DFT results

formula; symmetry; functional; magnetization M [Bohr magnetons per atom]
C6H18MnN4Se3Sn; P-1; r²SCAN+rVV10; 0.00